First-principles data

Task: estimate the r2SCAN result for La₃Zn₄Ga₄ (Immm).
Answer: permittivity at 633 nm (ε1) 3.0 and permittivity at 633 nm (ε2) 18